Within DFT-LDA, Sc₃AlIn₂N₆ (C2/m) is found to have an a-axis length of 9.954 Å, a lattice parameter b of 4.442 Å, a c lattice constant of 6.289 Å, a ρ of 5.997 g cm⁻³, an average nearest-neighbor distance of 2.151 Å and a cell angle beta (conventional cell) of 108.7 deg.